1. Fm-3m strontium chloride (111)/R-3 calcium hexafluoroplatinate (01-12): r2SCAN+rVV10 work of separation per unit area 0.497 J/m², smallest cross-interface atomic separation 2.49 Å, dipole-induced potential shift at the interface -0.0905 eV
2. YBiHf2O8 [No. 2]: GGA-PBEsol density 8.55 g/cm3, energy relative to competing phases 33 meV per atom
3. rhenium(0001)/rutile-type germanium dioxide (110) interface: r2SCAN+rVV10 (remark: this method failed a lab check: a work of adhesion's change between two substrates) interface separation energy 1.51 J/m², adhesion work (no more than twice the surface energy of the metal) 1.51 J/m², contact angle (CA) 122 deg
4. Na(110) on TaN-ended TaN(11−21) (ε-TaN structure): r2SCAN+rVV10 interface separation energy 1.12 J/m², adhesion work (no more than twice the surface energy of the metal) 0.526 J/m², contact angle (CA) 0 deg, equilibrium interfacial distance d_0 2.15 Å
5. Ti2Be [I4/mcm]: r²SCAN magnetization M 0.0 μB per atom
6. RaLaFe2O5 [No. 55]: r²SCAN V/N 14 Å3/atom
7. Pnma thallium(III) fluoride (101) on a Fd-3m silicon(111) substrate: r2SCAN+rVV10 with HSE06 band edges valence-band offset (film minus the substrate) -3.61 eV, conduction-band offset (film minus the substrate) -1.49 eV
8. Sc6Al2N [No. 225]: r²SCAN density 3.22 g/cm3, energy relative to competing phases 50 meV per atom, cohesive energy 4.76 eV atom⁻¹, electronic DOS g(E_F) 0.90 per eV per atom
9. F-43m copper(I) bromide (100)/F-43m beryllium telluride (100), coincidence cell 2: r2SCAN+rVV10 work of separation per unit area 1.35 J/m², smallest cross-interface atomic separation 2.40 Å, dipole-induced potential shift at the interface -0.189 eV
10. YZr8Al3 [P4/mmm]: r²SCAN V/N 22 Å3/atom
11. monolayer phosphorene on Ru(0001): r2SCAN+rVV10 with HSE06 band edges (remark: the sheet didn't stay whole; this method failed a lab check: a barrier's change between two contacts, against spectra) electron injection barrier 0.574 eV, hole injection barrier 0.943 eV
12. P-421c Pd4Se(100)/P42/mnm tin dioxide (100): r2SCAN+rVV10 (remark: this method failed a lab check: work of separation) work of separation per unit area 1.18 J/m²
13. Fm-3m magnesium oxide (100)/Imma zinc orthostannate (001) [spinel (100)], coincidence cell 2: r2SCAN+rVV10 work of separation per unit area 1.03 J/m², smallest cross-interface atomic separation 2.00 Å, dipole-induced potential shift at the interface -0.515 eV
14. Al0.5Ga0.5As0.5Sb0.5–indium phosphide heterointerface, (001) orientation, at the in-plane lattice constant of InP: HSE06 with spin–orbit coupling conduction-band offset (second layer minus the first layer) -0.689 eV, valence-band offset (first layer minus the second layer) 0.611 eV, theoretical energy gap of the first layer 1.46 eV, theoretical energy gap of the second layer 1.38 eV
15. F-43m TaRuSb(100) on an I-4 zinc gallium telluride (100) substrate: r2SCAN+rVV10 with HSE06 band edges valence-band offset (film minus the substrate) -0.259 eV, conduction-band offset (film minus the substrate) -0.551 eV
16. P63/mmc magnesium(0001)/P6/mmm SrAg5(0001): r2SCAN+rVV10 work of separation per unit area 1.75 J/m², smallest cross-interface atomic separation 2.65 Å, ΔΦ (film relative to the substrate) -0.313 eV
17. Fm-3m titanium carbide (100)/Fm-3m rubidium oxide (100): r2SCAN+rVV10 smallest cross-interface atomic separation 3.30 Å, dipole-induced potential shift at the interface 3.01 eV
18. α-FeSi2 on Ge(110): r²SCAN interfacial energy γ 1.39 J/m²
19. Y2BiInTa2O12 [No. 13]: r²SCAN enthalpy of formation -2.8 eV atom⁻¹
20. P213 rhodium silicide (100) on Pm-3m barium stannate (100): r2SCAN+rVV10 with HSE06 band edges (remark: this method failed a lab check: a barrier's change between two metals on one substrate) electron injection barrier -0.115 eV, hole injection barrier 2.70 eV
21. Pm-3m TbHg(100)/Fm-3m sodium chloride (100): r2SCAN+rVV10 (remark: this method failed a lab check: work of separation) work of separation per unit area 0.411 J/m²
22. P63mc beryllium oxide (0001)A on a Fm-3m lithium oxide (111) substrate: r2SCAN+rVV10 with HSE06 band edges valence-band offset (film minus the substrate) -1.18 eV, conduction-band offset (film minus the substrate) 1.74 eV
23. Y6CN2 [No. 12]: r2SCAN+rVV10 magnetization M 0.0 μB per atom
24. Fm-3m Ir(110) on P63/mmc Cd(10-10), fit 4: r2SCAN+rVV10 work of separation per unit area 3.57 J/m², smallest cross-interface atomic separation 2.71 Å, ΔΦ (film relative to the substrate) 0.881 eV